Simulation summary

We ran DFT-LDA on a sheet of InSe (+1% biaxial strain in its plane) and found that its minimum optical phonon frequency ω_min at the Γ point (imaginary modes negative) is 68.32 cm^-1.

When rutile HfO2 [#136] (+3% uniaxial strain along [110]) is calculated with DFT (PBEsol), the ⟨ε⊥⟩ is -0.367 %.

We ran DFT (PBEsol) on Fe3CoNi2 [#12] (-1% uniaxial strain along [001]) and found that its electronic density of states near the Fermi level (within about 0.2 eV) is 0.885 states/eV per atom, its spin polarization ratio near the Fermi energy is -60.41 % and its maximum atom-resolved spin moment is 2.670 μ_B.

When full-Heusler TaFe2Al [#225] is calculated with DFT (PBE), the V/N is 13.0 Å³ per atom.

We ran DFT-LDA on CaTi2S4 [#227] and found that its maximum atom-resolved spin moment is 0.483 μ_B.

When Cd3Mg3SSe5 [P3m1] is calculated with WC, the V/N is 26.6 Å³ per atom.

We ran DFT (PBEsol) on MgCoO2 [#156] and found that its V/N is 11.6 Å³ per atom.

When α-Cs3Sb2Cl9 [#150] (-2.25% biaxial strain in the (11-20) plane) is calculated with BLYP, the direction-averaged hole mass mh (harmonic mean) is 0.948 mₑ.

When RbPb2PBr2 [#187] is calculated with RPBE, the me* is 0.21 mₑ.

We ran DFT (PBE) on a sheet of WO2 and found that its average two-dimensional elastic modulus E2D is 234.1 N/m.

When NaSbV2O6 [#99] is calculated with PBE+U, the V/N is 13.8 Å³ per atom.

We ran r2SCAN meta-GGA on Nb3W3Co6Ni [#8] and found that its electronic density of states near the Fermi level (within about 0.4 eV) is 1.031 states/eV per atom.

We ran DFT (PBEsol) on MnP-type FeP [Pnma] (+2% biaxial strain in the (001) plane) (remark: not the ground state) and found that its magnetic moment is 0.20 μB/atom.

We ran DFT-LDA on Sr2HfTiO6 [Amm2] (+2% biaxial strain in the (001) plane) (remark: doubtful) and found that its me* is 2.11 mₑ.

We ran DFT (PBE) on PdNiSi2 [#11] and found that its unit-cell parameter a is 5.419 Å, its lattice parameter b is 3.403 Å, its c is 5.939 Å, its ρ_calc is 6.711 g/cm^3, its ⟨dNN⟩ is 2.352 Å and its β angle of the conventional unit cell is 90.47 deg.

When Pb2Sn4S3Se3 [#10] (+0.8% biaxial strain in the (001) plane) is calculated with MACE-MPA-0 (machine-learned potential), the V/N is 27.4 Å³ per atom.

When WNbS2Se2 [P3m1] (+2.4% biaxial strain in the (0001) plane) is calculated with LDA+SOC, the electronic density of states near the Fermi level (within about 0.2 eV) is 0.493 states/eV per atom.

When TaGe [#216] is calculated with DFT (PBE), the ρ_calc is 8.378 g/cm^3, the ⟨dNN⟩ is 2.537 Å, the unit-cell parameter a is 5.858 Å and the mean distance d_avg of the 4 nearest atoms from the Ta site is 2.537 Å.

When ScGa3O6 [P-3m1] is calculated with MACE-MPA-0 (machine-learned potential), the second-order elastic constant C44 is 97.41 GPa, the ν_VRH is 0.310, the isotropic aggregate VP is 7.202 km s⁻¹, the transverse elastic wave velocity in the polycrystal is 3.780 km s⁻¹ and the elastic-constant Debye temperature TD is 565.9 K.

We ran DFT (PBEsol) on Ga2AlP2Sb [#156] and found that its G_VRH is 38.46 GPa, its polycrystalline Young's modulus (Hill) is 97.54 GPa, its second-order elastic constant C11 is 125.4 GPa, its second-order elastic constant C12 is 46.74 GPa, its second-order elastic constant C13 is 35.41 GPa and its second-order elastic constant C33 is 144.7 GPa.

When LaNbS4 [Cm] (at 1 GPa) is calculated with PBE+D3(BJ), the V/N is 21.9 Å³ per atom.

We ran MACE-MPA-0 (machine-learned potential) on Ta2NbMoC4 [C2/m] and found that its formation energy per atom is -0.44 eV per atom.

When Be2SbI [#156] is calculated with DFT-LDA (remark: doubtful), the bulk modulus B is 35 GPa.

We ran DFT (PBE) on a sheet of SnSb2S2Te2 (+2% biaxial strain in its plane) and found that its ⟨dNN⟩ is 2.912 Å, its z_max − z_min of the atomic positions is 10.11 Å, its minimum first-shell distance around Sn is 2.958 Å and its longest center-to-vertex distance in the Sn coordination polyhedron is 3.258 Å.